DFT results

WTe2, nanosheet / HSE / calculated lowest direct band-gap energy E_dir: 1.728 eV
ZrTi2GeO8 (space group P2), -1.5% uniaxial strain along [010] / HSE / calculated lowest direct band-gap energy E_dir: 4.308 eV
ordered Si0.5Ge0.5 (space group Pnma), +1% uniaxial strain along [010] / PBE0 / calculated lowest direct band-gap energy E_dir: 1.455 eV
antifluorite Li2Te (space group Fm-3m) / GLLB-SC / calculated lowest direct band-gap energy E_dir: 5.153 eV
LaAgOS (space group P4/nmm) / LDA (VWN) / calculated lowest direct band-gap energy E_dir: 1.171 eV
MgCdGa4O8 (space group F-43m) / AM05 / calculated lowest direct band-gap energy E_dir: 2.359 eV
Ga5AlN6 (space group P3m1) / GGA-PBEsol / calculated lowest direct band-gap energy E_dir: 1.817 eV
HfO2 (space group Pa-3) / GGA-PBEsol / calculated lowest direct band-gap energy E_dir: 4.428 eV [observed: HfO2 (phase not stated): smallest direct gap 5.9 eV]
WMoSe2Te2 (space group P3m1), +0.75% biaxial strain in the (0001) plane / HSE06@PBE / calculated lowest direct band-gap energy E_dir: 0.917 eV
berndtite (SnS2) (space group P-3m1), +5.4% shear strain between [1-100] and [0001] / GW (G0W0@PBE) / calculated lowest direct band-gap energy E_dir: 2.466 eV [observed: unstrained SnS2 (CdI2 type (C6), P-3m1): smallest direct gap 2.88 eV (direct transition, optical absorption)]
Ge3SiO8 (space group P2), +1% biaxial strain in the (001) plane, other dimensions held / GGA-PBEsol / calculated lowest direct band-gap energy E_dir: 2.376 eV
CdZnCl4 (space group I-4), -0.5% biaxial strain in the (100) plane / GGA-PBEsol / calculated lowest direct band-gap energy E_dir: 3.475 eV